Computed values

| Formula | System | Functional | E(HOMO) at a distance of 0.6 Å [eV] | E(HOMO) at a distance of 0.7 Å [eV] | E(HOMO) at a distance of 0.8 Å [eV] | E(HOMO) at a distance of 0.9 Å [eV] | E(HOMO) at a distance of 1 Å [eV] | E(HOMO) at a distance of 1.1 Å [eV] |
|---|---|---|---|---|---|---|---|---|
| magnesium–thallium neutral-atom pair in isolation | lowest-energy electronic state found | scalar-relativistic r2SCAN | -6.06 | -5.80 | -6.01 | -5.28 | -5.41 | -5.37 |